Calculations on a Ga atom (bonded to 4 O; 3.60 Å from the defect) at an O vacancy holding one H (charge +1; as H on metal; the missing O was bonded to 3 In; nearest metals In at 2.1 Å, In at 2.1 Å, In at 2.2 Å, Zn at 2.9 Å and Ga at 3.4 Å) in a-InGaZnO4 cooled at a rate of 3 × 10¹² K/s with HSE06 on r2SCAN geometries (remark: such values missed their lab check; a learned potential made the glass) yield a ⁷¹Ga quadrupole coupling constant (C_Q) of 12.1 MHz.